an O vacancy with added 2 H near the interface of amorphous Al2O3 on amorphous In3GaZn2O8 (5.2 Å into the amorphous Al2O3 from interface 1) was studied in hybrid DFT (HSE06) (remark: one site in one model; the passivant doesn't stay bonded at the defect; this method missed its lab check), where its (+4/+2) charge transition level above the a-In<sub>3</sub>GaZn<sub>2</sub>O<sub>8</sub> VBM equals 1.70 eV.

Within DFT (r2SCAN), V_O plus 2 N replacing 2 neighboring O, near the a-HfO<sub>2</sub>/a-In<sub>3</sub>GaZn<sub>2</sub>O<sub>8</sub> heterointerface (0.1 Å into the amorphous HfO2 from interface 1) (remark: one site in one model; the glass itself may hold the carrier; the defect moves or rebonds away from this site; includes a wider rearrangement of the stack; the same calculation in HSE06 missed its lab check) is found to have a (+3/0) charge transition level above the a-In<sub>3</sub>GaZn<sub>2</sub>O<sub>8</sub> VBM of 0.89 eV.